formula & symmetry & system & method & remark & result \\
\hline
GeSb$_{2}$SeTe$_{3}$ & - & nanosheet, under an in-plane biaxial strain of -2.4% & PW91 & doubtful & E$_{vac}$ − E$_{CBM}$ 4.20 eV \\
trigonal CaSn$_{2}$Sb$_{2}$ & #164 & - & GGA-PBE & - & electronic density of states near the Fermi level (within about 0.2 eV) 0.538 states/eV per atom \\
WVSe2Te2 & P3m1 & on the lattice of WMoSe2Te2 & GGA-PBEsol & - & net magnetization 0.14 μB per atom \\
SiGe3C4 & P-43m & +1.5% biaxial strain in the (111) plane & GGA-PBEsol & - & volume per atom 11.8 Å3/atom \\
La2PtIn5Ga5 & I-4m2 & - & PET-OMat-S (machine-learned potential) & without LO-TO splitting & highest phonon wavenumber at q = 0 (without LO–TO splitting) 223 cm⁻¹ \\
GaAlN2 & P3m1 & -1.5% uniaxial strain along [11-20] & LDA & - & unit-cell parameter a 3.124 Å; c lattice constant 5.074 Å; crystal density 4.879 g/cc; mean nearest-neighbour (NN) spacing 1.892 Å; shortest Ga–neighbor distance in the first coordination shell 1.912 Å; longest Ga–neighbour distance in the first coordination sphere 1.942 Å \\
AgIn & Pm-3m & - & GGA-PBE & - & ΔH$_{f}$ 0.04 eV per atom \\
tetragonal GeZrSi$_{2}$O$_{8}$ & #119 & - & PBE0@PBE & - & calculated smallest valence-to-conduction band gap at the same k-point 3.571 eV \\
trigonal MgZn$_{2}$O$_{3}$ & #156 & (10-10) biaxial strain, ε = -0.75% & GGA-PBEsol & - & conduction-band effective mass 0.22 m₀ \\
rhombohedral Li$_{4}$AgInSi$_{2}$ & #166 & - & GGA-PBEsol & - & volume per atom 14.9 Å3/atom \\
orthorhombic CrNbS$_{4}$ & #65 & - & LDA & - & net magnetization 0.36 μB per atom \\
PbSrFeBiO6 & F-43m & at 4 GPa & optB86b-vdW & - & electronic density of states near the Fermi level (within about 0.2 eV) 0.282 states/eV per atom; spin polarization P close to the Fermi level -81.21 %; largest local magnetic moment (spin contribution) 2.342 Bohr magnetons \\